With r2SCAN, we obtain for a complex of Hf-site W and H in an interstitial position in ordered Hf0.5Zr0.5O2 (Pc, No. 7) (net spin 1 μB at charge +2 and 2 μB at charge +1, in a metastable form at charge +2) (remark: the pair isn't bound at some charges; the host also self-traps holes; such energies were too low in their lab check) an Eem for hole capture at q = +1 (vertical, if radiative) of 1.58 eV and a vertical valence-band-to-defect transition energy, initial charge +2 of 3.20 eV. With DD-r²SCAN, we obtain for O-site C in m-zirconium oxide (on the O site with 3 Zr neighbours at a mean 2.09 Å, net spin 1 μB at charge +3 and 2 μB at charge +2) (remark: it has rearranged away from the named sites; one charge is never the lowest (negative U); the spin is unsure; the host also self-traps holes; such values missed their lab check) an Eem for hole capture at q = +2 (vertical, if radiative) of 1.23 eV.